DFT results

Compound	Case	Theory	Remark	Quadrupole coupling eQVzz/h of ²⁷Al [MHz]	Net spin on the atom (in its Voronoi cell) [electrons]
sapphire (Al2O3)	C–vacancy complex (C_Al–V_Al), charge +1, spin 3/2, about C1 symmetry, nucleus: Al with 6 O at 1.89 to 1.95 Å, part of the defect, 3.71 Å from the atom with the most spin	r2SCAN on HSE06 geometries	a state with opposed spins is lower; the ground state is unsure	3.46	0.000